[r2SCAN meta-GGA] NaPt3O6(021) slab (Cmmm, no. 65): surface energy σ = 1.20 J m-2
[r2SCAN meta-GGA] Ra2HCl2F (P4/nmm, no. 129): enthalpy of formation = -2.67 eV/atom